Relaxed structures from a DFT study of the reaction Co(iPr-amd)2* → Co(CH3CH(CH3)NC(CH2)NCH(CH3)CH3)(iPr-amd)* + H* on Si-terminated CoSi2(111) precovered with 4.0 CH3 per nm²

They can include metastable forms and reference structures, such as a clean host or a free molecule. Learned potentials proposed many of the starting structures, and made any amorphous part.

A slab (C6Co48H18Si96), relaxed in rev-vdW-DF2 with the first 72 atoms held:
168
Lattice="13.1029 0 0 -6.5515 11.3475 0 0 0 32.5" pbc="T T F"
Si 4.368 0 6
Si 10.919 0 6
Si 1.092 1.891 6
Si 7.643 1.891 6
Si -2.184 3.783 6
Si 4.368 3.783 6
Si 1.092 5.674 6
Si 7.643 5.674 6
Si -2.184 7.565 6
Si 4.368 7.565 6
Si -5.46 9.456 6
Si 1.092 9.456 6
Co 2.184 0 6.772
Co 8.735 0 6.772
Co -1.092 1.891 6.772
Co 5.46 1.891 6.772
Co 2.184 3.783 6.772
Co 8.735 3.783 6.772
Co -1.092 5.674 6.772
Co 5.459 5.674 6.772
Co -4.368 7.565 6.772
Co 2.184 7.565 6.772
Co -1.092 9.456 6.772
Co 5.459 9.456 6.772
Si 0 0 7.544
Si 6.551 0 7.544
Si 3.276 1.891 7.544
Si 9.827 1.891 7.544
Si 0 3.783 7.544
Si 6.551 3.783 7.544
Si -3.276 5.674 7.544
Si 3.276 5.674 7.544
Si 0 7.565 7.544
Si 6.551 7.565 7.544
Si -3.276 9.456 7.544
Si 3.276 9.456 7.544
Si 2.184 0 9.088
Si 8.735 0 9.088
Si -1.092 1.891 9.088
Si 5.46 1.891 9.088
Si 2.184 3.783 9.088
Si 8.735 3.783 9.088
Si -1.092 5.674 9.088
Si 5.459 5.674 9.088
Si -4.368 7.565 9.088
Si 2.184 7.565 9.088
Si -1.092 9.456 9.088
Si 5.459 9.456 9.088
Co 0 0 9.861
Co 6.551 0 9.861
Co 3.276 1.891 9.861
Co 9.827 1.891 9.861
Co 0 3.783 9.861
Co 6.551 3.783 9.861
Co -3.276 5.674 9.861
Co 3.276 5.674 9.861
Co 0 7.565 9.861
Co 6.551 7.565 9.861
Co -3.276 9.456 9.861
Co 3.276 9.456 9.861
Si 4.368 0 10.633
Si 10.919 0 10.633
Si 1.092 1.891 10.633
Si 7.643 1.891 10.633
Si -2.184 3.783 10.633
Si 4.368 3.783 10.633
Si 1.092 5.674 10.633
Si 7.643 5.674 10.633
Si -2.184 7.565 10.633
Si 4.368 7.565 10.633
Si -5.46 9.456 10.633
Si 1.092 9.456 10.633
Si 0.006 -0.001 12.162
Si 6.555 0.007 12.164
Si 3.27 1.89 12.166
Si 9.839 1.887 12.181
Si -0.004 3.771 12.165
Si 6.552 3.791 12.18
Si -3.274 5.675 12.177
Si 3.266 5.673 12.161
Si -0.003 7.573 12.184
Si 6.543 7.558 12.181
Si 3.271 9.448 12.165
Si -3.271 9.47 12.18
Co 7.658 1.907 12.941
Co 7.649 5.674 12.947
Co -2.19 7.579 12.932
Co -5.453 9.448 12.936
Co 4.378 0.011 12.97
Co 1.088 1.879 13.003
Co 4.367 3.791 12.961
Co 10.917 3.781 12.953
Co 1.077 5.672 12.956
Co 4.353 7.551 12.968
Co 1.087 9.466 12.97
Co 4.375 11.333 12.958
Si 8.737 0.007 13.639
Si 5.47 1.9 13.637
Si 2.181 3.786 13.606
Si 2.173 7.563 13.65
Si 5.464 9.445 13.632
Si 12.002 1.888 13.659
Si 8.74 3.79 13.709
Si -1.103 5.68 13.666
Si 5.465 5.674 13.683
Si -4.367 7.566 13.701
Si -1.094 9.46 13.691
Si -4.364 11.335 13.655
Si -2.202 7.583 15.233
Si 4.394 0.023 15.316
Si 7.657 1.908 15.26
Si -2.176 3.799 15.276
Si 4.359 3.805 15.308
Si 1.06 5.675 15.304
Si 7.662 5.679 15.251
Si 4.34 7.541 15.314
Si -5.449 9.45 15.253
Si 1.083 9.488 15.315
Si 4.387 11.319 15.302
Si 1.083 1.875 15.384
Co 2.168 3.796 15.832
Co 8.746 0.022 15.89
Co 5.484 1.924 15.887
Co 11.989 1.886 15.915
Co -1.129 5.703 15.944
Co 2.15 7.569 15.903
Co 5.474 9.422 15.883
Co -4.35 11.324 15.909
Co 8.748 3.801 16.03
Co 5.484 5.673 15.966
Co -4.365 7.564 16.02
Co -1.105 9.46 15.979
Si 9.827 1.892 16.59
Si 6.564 3.792 16.618
Si -0.025 7.571 16.6
Si 6.559 7.564 16.612
Si -3.276 9.452 16.626
Si 6.563 0.025 16.705
Si 3.285 1.91 16.669
Si -0.018 3.801 16.697
Si -3.276 5.694 16.676
Si 3.267 5.673 16.697
Si 3.281 9.461 16.676
Si 6.551 11.324 16.69
C 6.614 0.108 18.605
C 3.334 1.908 18.577
C -0.154 3.817 18.597
C 3.257 5.717 18.6
C 3.281 9.465 18.584
C 6.593 11.238 18.591
H 3.408 0.875 18.948
H 7.138 1.023 18.924
H 4.207 2.477 18.932
H -1.222 3.828 18.866
H 6.995 10.26 18.9
H 12.131 0.009 19.002
H 5.592 0.116 19.011
H 0.685 0.681 19.001
H 2.423 2.367 18.988
H 0.312 2.927 19.044
H 0.319 4.72 19.01
H 3.64 4.769 19.004
H 2.238 5.887 18.978
H 3.907 6.532 18.95
H 4.117 8.86 18.966
H 2.337 9.045 18.962
H 3.387 10.495 18.957
H 0.59 10.578 19.005
